Computed values

Compound  Space group  Case  Theory  Result
NiV(PO4)2  P21/m  at 600 K  r2SCAN+U  κ_lat (a axis) 5.5 W m⁻¹ K⁻¹; lattice thermal conductivity along the b axis 4.5 W m⁻¹ K⁻¹; κ_lat (c axis) 4.8 W m⁻¹ K⁻¹
CaTi4O9  P4/n  free holes  r2SCAN + SOC  S at carrier concentration 1e+18 cm⁻³ and T = 600 K 820 uV/K; S at carrier concentration 1e+19 cm⁻³ and T = 600 K 622 uV/K; S at carrier concentration 1e+20 cm⁻³ and T = 600 K 423 uV/K; S at carrier concentration 1e+21 cm⁻³ and T = 600 K 224 uV/K